| crystal | space group | case | theory | remark | result |
|---|---|---|---|---|---|
| AgCuAl2 | P2/m | +2.4% biaxial strain in the (001) plane | EAM (force field) | doubtful: it relaxed to a cell whose proportions differ from the given one's by over 8% | strain-induced change in total energy 10.30 meV/atom; mean in-plane stress σ_∥ (positive = tensile) 4.081 GPa |
| Si2N2O | Cmc21 | -1% [100] uniaxial strain | PET-OMat-S (machine-learned potential) | - | strain-induced change in total energy 1.086 meV/atom; σ_uniaxial (tensile > 0) -2.853 GPa |
| Cu2AlSb (copper aluminum antimonide) | Pmn21 | uniaxial ε_[001] = +3%, ε_⊥ = 0 | PET-OMat-S (machine-learned potential) | - | strain-induced change in total energy 7.013 meV/atom; σ_uniaxial (tensile > 0) 4.194 GPa |
| InAlSn2O6 (indium aluminum tin oxide) | R3 | -0.5% equibiaxial strain in (0001) | PET-OMat-S+D3(BJ) (machine-learned potential) | - | strain-induced change in total energy 0.532 meV/atom; mean in-plane stress σ_∥ (positive = tensile) -1.456 GPa |
| LiCaN (lithium calcium nitride) | Pnma | -1% equibiaxial strain in (001) | PET-OMat-S (machine-learned potential) | - | strain-induced change in total energy 1.258 meV/atom; mean in-plane stress σ_∥ (positive = tensile) -1.421 GPa |
| AlN (aluminum nitride) | - | -4.5% [11-20] uniaxial strain | SevenNet-l3i5 (machine-learned potential) | - | strain-induced change in total energy 22.35 meV/atom; σ_uniaxial (tensile > 0) -15.43 GPa |
| Ac2ZnSn intermetallic | Fm-3m | -0.5% equibiaxial strain in (001) | MACE-MPA-0 (machine-learned potential) | - | strain-induced change in total energy 0.174 meV/atom; mean in-plane stress σ_∥ (positive = tensile) -0.180 GPa |
| LiBeP (lithium beryllium phosphide) | P4/nmm | +0.5% equibiaxial strain in (001) | LDA | - | strain-induced change in total energy 0.364 meV/atom; mean in-plane stress σ_∥ (positive = tensile) 0.931 GPa |
| CdCl2 (cadmium chloride) | - | two-dimensional crystal, biaxial in-plane strain ε = +1% | PBEsol | - | strain-induced change in total energy 1.060 meV/atom; mean normal membrane stress (tension positive) 0.396 N/m |
| Ba2ZrTiO6 (barium zirconium titanium oxide) | Fm-3m | +1% [001] uniaxial strain | rigid-ion Morse (force field) | - | strain-induced change in total energy 0.757 meV/atom; σ_uniaxial (tensile > 0) 1.740 GPa |
| Ge2STe | Cm | -0.75% biaxial strain in the (100) plane | LDA | - | strain-induced change in total energy 0.934 meV/atom; mean in-plane stress σ_∥ (positive = tensile) -0.845 GPa |
| Si4GeSn3 | P2 | -3% biaxial strain in the (001) plane, other dimensions held | MACE-MPA-0 (machine-learned potential) | - | strain-induced change in total energy 21.92 meV/atom; mean in-plane stress σ_∥ (positive = tensile) -4.905 GPa |